Formula	Symmetry	Case	Theory	(0001) out-of-plane strain [%]
In6GaAlN8	P3m1	+2.4% biaxial strain in the (0001) plane	r²SCAN	-1.710
LaMnSbO6	P312	-2% biaxial strain in the (0001) plane	PBEsol	2.256
SnCd4Se4Te	R3m	+1.6% biaxial strain in the (0001) plane	r²SCAN	-1.472
UCdO4	R-3m	+1.5% biaxial strain in the (0001) plane	r²SCAN	-1.970
ordered MoS0.5Se1.5	P3m1	+3% biaxial strain in the (0001) plane	r2SCAN+D3(BJ)	-1.192
Fe4NiGa2	R-3m	+1.5% biaxial strain in the (0001) plane	PBEsol	-0.778
CrAs2Se6	R3	+2.4% biaxial strain in the (0001) plane	rev-vdW-DF2	-0.985
Sc3Y2Ga2N7	R3m	-1.2% biaxial strain in the (0001) plane	r²SCAN	0.567
W3ZrS7Te	P3m1	+1.6% biaxial strain in the (0001) plane	r2SCAN+D3(BJ)	-0.588
NiAs-type aluminum arsenide	-	-1% biaxial strain in the (0001) plane	r²SCAN	0.886
Hf2TaSe6	R-3	+0.8% biaxial strain in the (0001) plane	r2SCAN+D3(BJ)	-0.356
Zn8S5Se2Te	P3m1	-1.5% biaxial strain in the (0001) plane	r²SCAN	0.900
Fe2Co	P-3m1	-2.4% biaxial strain in the (0001) plane	PBEsol	1.684
GdYP2	R-3m	-1.2% biaxial strain in the (0001) plane	PBEsol	0.977
TiV2NiSi2	R-3m	-4.5% biaxial strain in the (0001) plane	r²SCAN	5.190
Ba5Ga5Sn	P-6m2	+2.4% biaxial strain in the (0001) plane	r²SCAN	-2.553
Pt	R-3m	-1% biaxial strain in the (0001) plane	r²SCAN	1.133
InSb4Te7	P-3m1	+1.6% biaxial strain in the (0001) plane	r2SCAN+D3(BJ)	-1.934
Pb3CdSnTe5	R3m	-0.8% biaxial strain in the (0001) plane	r²SCAN	0.809
CoNi5	P-62m	+1% biaxial strain in the (0001) plane	PBEsol	-0.679
In7GaTe3Se5	P3m1	+3% biaxial strain in the (0001) plane	HSE06+D3	-2.193
As2S2Se	R3m	-0.5% biaxial strain in the (0001) plane	HSE06+D3	0.412
Pt9LiAg2	P-3m1	-1.6% biaxial strain in the (0001) plane	r²SCAN	1.512
TiMoS2Te2	P-6m2	+0.75% biaxial strain in the (0001) plane	rev-vdW-DF2	-0.545
Mg3Hg2SeTe4	R3m	+2% biaxial strain in the (0001) plane	HSE06	-1.512
gray arsenic	R-3m	+2.4% biaxial strain in the (0001) plane	r2SCAN+D3(BJ)	-3.251
CdGeTeO6	P-31m	-1.5% biaxial strain in the (0001) plane	r2SCAN+D3(BJ)	1.310
Pb4SnS2Se3	R-3m	-2% biaxial strain in the (0001) plane	r²SCAN	2.045
Hg2Cd4S3Se3	P3m1	-0.8% biaxial strain in the (0001) plane	HSE06	0.675
Pb6SSe4Te	P3m1	-1.2% biaxial strain in the (0001) plane	HSE06	1.226
In6AlP5Sb2	R3m	+2.4% biaxial strain in the (0001) plane	r²SCAN	-1.299
CoIn2TiO6	R3	+2.25% biaxial strain in the (0001) plane	PBEsol	-2.296